Computed values

We ran DFT-LDA on perovskite SrTiO3 with 4 Ca for Sr in 8 formula units (one quasi-random cell, (001) film at +1% biaxial strain, space group Pm) (remark: not checked against measurements; for one orientation of the dopants) and found that its in-plane stress (σxx + σyy)/2 (tensile positive) is 2.0 GPa.